Calculated properties

| Crystal | System | Theory | Remark | Result |
|---|---|---|---|---|
| outward F diffusion at CoSi2(110) (Co/Si termination) | 1.2 F/nm², subsurface (≤ 2.15 Å deep) → surface, most stable site of each | rev-vdW-DF2 | not checked against measurements | overall energy barrier without zero-point correction 0.24 eV; shift in activation energy due to zero-point vibrations -0.02 eV; rate prefactor ν at 300 °C 5e+12 s⁻¹ |
| HfF4(100) | ligand transfer F* + AlCl(CH3)2 → CH3* + AlFCl(CH3), which hands CH3 to a top Hf atom (originally bonded to 6 F; already with 2 CH3 in place of as many F), 1.52 nm² cell | HSE06-D3(BJ)//r2SCAN+rVV10 | r2SCAN+rVV10 missed its lab check on barriers; a lower path may exist; other bonds change too; the barrier may be largely the molecule's release from another site; the product has a lower form | largest cumulative energy rise from any state to a later one on the reaction and desorption pathway 3.19 eV |
| inward diffusion of F at the Si-terminated ZrSi2(021) surface | axes c < a < b, 1.6 F atoms/nm², from its most stable site on the surface to that up to 2.58 Å deep | BEEF-vdW on rescaled rev-vdW-DF2 geometries | not checked against measurements | overall energy barrier without zero-point correction 2.92 eV |
| α-cristobalite SiO2(101) with 4.9 single silanols per nm² | etch step (*NH)SiF2(CH3) + HF(g) + NH3(g) → *NH2 + NH3(g) + SiF3(CH3)(g) (HF breaking the last Si-N back bond, with NH3 as the proton's relay), 1.63 nm² cell | r2SCAN+rVV10 | this method missed its lab check on barriers; a better way to the gas may need less; a lower path may exist; a proton is already shared or passed in the adsorbed state | max(E_later − E_earlier) over all pairs of states on the reaction pathway, desorption included 1.31 eV |
| (100) face of MgO with no preadsorbed species | etch step *Mg + *OH + HCl(g) → *Mg-Cl + H2O(g) (HCl turning OH into H2O; once the site has reacted with 1 HCl), in-plane cell area of 1.41 nm² | rev-vdW-DF2//r2SCAN+rVV10 | not checked against measurements; a higher saddle may lie on the way; includes a rearrangement after desorption | max(E_later − E_earlier) over all pairs of states on the reaction pathway, desorption included 1.26 eV |
| Ru(10-10) bearing 1.1 terrace Cl per nm² | etch step *RuCl2 + *Cl → RuCl3(g) (the Ru is an adatom, and takes Cl from the terrace), cell area 0.92 nm² | RPBE//r2SCAN+rVV10 | not checked against measurements; its electronic state is in doubt; r2SCAN+rVV10's magnetism here may be an artefact; the open-shell product is less sure | largest cumulative energy rise from any state to a later one on the reaction and desorption pathway 5.39 eV |
| fluorinated (111) facet of bixbyite In2O3 carrying 3.4 F per square nanometre | ligand transfer F* + Hacac → acac* + HF, which hands acac to a top In atom (originally bonded to 3 O and 3 F), cell area 1.78 nm² | rev-vdW-DF2//r2SCAN+rVV10 | r2SCAN+rVV10 missed its lab check on barriers; a barrierless path may exist; a higher saddle may lie on the way; a more strongly bound state lies off this path; no saddle was found; the barrier may be largely the molecule's release from another site; the ligand ends on another atom; the reagent may bind far more strongly at the surface's O | largest cumulative energy rise from any state to a later one on the reaction and desorption pathway 0.64 eV |
| hydroxylated rutile SnO2(110) (4.7 terminal OH nm⁻², 4.7 bridging OH nm⁻²) | reaction O-H* + Ga(NMe2)3 → O-Ga(NMe2)2* + HNMe2 (first ligand exchange), surface supercell of 1.29 nm² | RPBE//r2SCAN+rVV10 | r2SCAN+rVV10 missed its lab check on barriers; no saddle was found; sensitive to the slab's thickness; the barrier from the intact adsorbed state is unknown; the path ends above the lowest product, and the step's own rise may be far lower | max(Ej − Ei) over all states i and later states j of the reaction path, including the desorbed state 0.76 eV |
| inward diffusion of Cl at the Si-terminated PtSi(011) surface | axes b < a < c, 1.3 Cl atoms/nm², from its most stable site on the surface to that 2.37 to 4.73 Å deep | rev-vdW-DF2 | not checked against measurements; the saddle leads to a state with a displaced host atom | overall energy barrier without zero-point correction 6.79 eV |
| B diffusion toward the bulk at the Sc-terminated ScSi(010) surface | lattice constants c < a < b, 1.7 B atoms/nm², from the most stable on-surface site down to the most stable site within 2.15 Å of the surface | rev-vdW-DF2 | not checked against measurements | overall energy barrier without zero-point correction 0.53 eV; shift in activation energy due to zero-point vibrations 0.02 eV; rate prefactor ν at 300 °C 2.3e+12 s⁻¹ |
| outward H diffusion at the mixed Mo/Si-terminated (110) surface of tetragonal MoSi2 | H coverage 9.3 atoms/nm² (5 per cell), most weakly bound atom moving from its most stable subsurface site (depth ≤ 2.15 Å) to its most stable surface site, the rest staying adsorbed | r2SCAN+rVV10 on rescaled rev-vdW-DF2 geometries | not checked against measurements | overall energy barrier without zero-point correction 0.25 eV |
| CoCl2(10-14) | ligand transfer Cl* + H(Me2amd) → Me2amd* + HCl (Me2amd = N,N'-dimethylacetamidinate), which hands Me2amd to a top Co atom (originally bonded to 5 Cl), 1.49 nm² cell | RPBE//r2SCAN+rVV10 | r2SCAN+rVV10 missed its lab check on barriers; a lower path may exist; the product has a lower form; the saddle may be that of another motion | largest cumulative energy rise from any state to a later one on the reaction and desorption pathway 1.79 eV |